First-principles data

Within r2SCAN+rVV10 shifted to the HSE06 gap, rhombohedral AsBrRa2 in R-3m, rhombohedral is found to have a theoretical absorption onset relative to the band gap of 0.09 eV, a direct absorption edge (α = 10 μm⁻¹) of 2.36 eV, a linear absorption coefficient (direct transitions, 589 nm) of 6.8 per μm and an ideal solar cell efficiency η (thickness L = 0.5 μm, direct absorption) of 24.2 %.
Within r2SCAN shifted to the HSE06 gap, trigonal As2CaIr2 in P3_221, trigonal is found to have a theoretical absorption onset relative to the band gap of 0.02 eV, a direct absorption edge (α = 10 μm⁻¹) of 0.79 eV, a linear absorption coefficient (direct transitions, 589 nm) of 52 per μm and an ideal solar cell efficiency η (thickness L = 0.5 μm, direct absorption) of 21.9 %.
rhombohedral AcCl18Nb6 in R-3, rhombohedral was studied in r2SCAN+rVV10 shifted to the HSE06 gap, where its theoretical absorption onset relative to the band gap equals 0.76 eV, its direct absorption edge (α = 10 μm⁻¹) equals 1.45 eV, its linear absorption coefficient (direct transitions, 589 nm) equals 5.1 per μm and its ideal solar cell efficiency η (thickness L = 0.5 μm, direct absorption) equals 6.3 %.
Within r2SCAN+rVV10 shifted to the HSE06 gap, monoclinic K2Se4TbY in P2/m, monoclinic (remark: 4f levels left out) is found to have a theoretical absorption onset relative to the band gap of 0.78 eV, a direct absorption edge (α = 10 μm⁻¹) of 3.60 eV, a linear absorption coefficient (direct transitions, 589 nm) of 0.00 per μm and an ideal solar cell efficiency η (thickness L = 0.5 μm, direct absorption) of 1.1 %.
K2NaPu3O12 in R-3m was studied in r2SCAN shifted to the HSE06 gap, where its theoretical absorption onset relative to the band gap equals 0.41 eV, its direct absorption edge (α = 10 μm⁻¹) equals 2.99 eV, its linear absorption coefficient (direct transitions, 589 nm) equals 0.00 per μm and its ideal solar cell efficiency η (thickness L = 0.5 μm, direct absorption) equals 5.8 %.
Within r2SCAN+rVV10 shifted to the HSE06 gap, monoclinic BaCuTe3Y in P2_1/m, monoclinic is found to have a theoretical absorption onset relative to the band gap of 0.93 eV, a direct absorption edge (α = 10 μm⁻¹) of 2.70 eV, a linear absorption coefficient (direct transitions, 589 nm) of 1.2 per μm and an ideal solar cell efficiency η (thickness L = 0.5 μm, direct absorption) of 13.6 %.
Within r2SCAN shifted to the HSE06 gap, rhombohedral AgF6Ir in R-3, rhombohedral is found to have a theoretical absorption onset relative to the band gap of 0.02 eV, a direct absorption edge (α = 10 μm⁻¹) of 1.43 eV, a linear absorption coefficient (direct transitions, 589 nm) of 43 per μm and an ideal solar cell efficiency η (thickness L = 0.5 μm, direct absorption) of 32.2 %.
Within r2SCAN shifted to the HSE06 gap, rhombohedral AsLa3O3 in R-3, rhombohedral is found to have a theoretical absorption onset relative to the band gap of 0.27 eV, a direct absorption edge (α = 10 μm⁻¹) of 1.86 eV, a linear absorption coefficient (direct transitions, 589 nm) of 0.89 per μm and an ideal solar cell efficiency η (thickness L = 0.5 μm, direct absorption) of 23.5 %.
Within r2SCAN+rVV10 shifted to the HSE06 gap, monoclinic zinc phosphorus triselenide (Zn2P2Se6) in C2/m, monoclinic is found to have a theoretical absorption onset relative to the band gap of 0.60 eV, a direct absorption edge (α = 10 μm⁻¹) of 3.24 eV, a linear absorption coefficient (direct transitions, 589 nm) of 0.00 per μm and an ideal solar cell efficiency η (thickness L = 0.5 μm, direct absorption) of 6.4 %.
Within r2SCAN shifted to the HSE06 gap, monoclinic La4O7Pd in C2/m, monoclinic is found to have a theoretical absorption onset relative to the band gap of 0.38 eV, a direct absorption edge (α = 10 μm⁻¹) of 3.87 eV, a linear absorption coefficient (direct transitions, 589 nm) of 0.00 per μm and an ideal solar cell efficiency η (thickness L = 0.5 μm, direct absorption) of 5.8 %.
Within r2SCAN+U shifted to the HSE06 gap, monoclinic Ag5F12Mn2 in C2/m, monoclinic is found to have a theoretical absorption onset relative to the band gap of 0.31 eV, a direct absorption edge (α = 10 μm⁻¹) of 2.10 eV and an ideal solar cell efficiency η (thickness L = 0.5 μm, direct absorption) of 17.8 %.
Within r2SCAN+rVV10 shifted to the HSE06 gap, monoclinic BiCs2LaSe4 in P2/m, monoclinic is found to have a theoretical absorption onset relative to the band gap of 0.40 eV, a direct absorption edge (α = 10 μm⁻¹) of 3.03 eV, a linear absorption coefficient (direct transitions, 589 nm) of 0.00 per μm and an ideal solar cell efficiency η (thickness L = 0.5 μm, direct absorption) of 7.7 %.